Simulation summary

4H-carborundum, S_{C}-C_{i} complex, hexagonal C site, spin moment 1 μB in charge state +1 and 0 μB in charge state 0, metastable in charge state 0 | HISS (remark: such values missed their lab check) | FWHM at 0 K of the luminescence from electron capture by a centre of charge +1 0.32 eV | photoluminescence linewidth at 0 K for recombination of a valence-band hole with the defect in charge state 0 0.42 eV
bixbyite yttrium(III) oxide, point defect Si_{Y}, 6-coordinate Y site, mean Y–O bond length 2.28 Å, spin-only moments 1 μB (charge 0) and 0 μB (charge -1), charge -1 in a higher-lying local minimum | DD-r2SCAN (remark: one charge is never the lowest (negative U); a lower electronic state was found; the host also self-traps holes; such values missed their lab check) | photoluminescence linewidth at 0 K for recombination of a valence-band hole with the defect in charge state -1 0.49 eV
zincblende boron nitride, point defect N_{B}, N↑ − N↓ equivalent to 1 μB at q = +1 and 0 μB at q = 0 | HISS (remark: such values missed their lab check) | FWHM at 0 K of the luminescence from electron capture by a centre of charge +1 0.76 eV | photoluminescence linewidth at 0 K for recombination of a valence-band hole with the defect in charge state 0 0.74 eV
elemental silicon, Au_{Si}-Se_{Si} complex, N↑ − N↓ equivalent to 2 μB at q = +1 and 1 μB at q = 0 | HSE06 hybrid DFT (remark: the spin is unsure; such values missed their lab check) | FWHM at 0 K of the luminescence from electron capture by a centre of charge +1 0.11 eV | photoluminescence linewidth at 0 K for recombination of a valence-band hole with the defect in charge state 0 0.12 eV
diamond (carbon), point defect Rh_{C}, N↑ − N↓ equivalent to 0 μB at q = +1 and 1 μB at q = 0 | HSE06 hybrid DFT (remark: such values missed their lab check) | FWHM at 0 K of the luminescence from electron capture by a centre of charge +1 0.23 eV | photoluminescence linewidth at 0 K for recombination of a valence-band hole with the defect in charge state 0 0.25 eV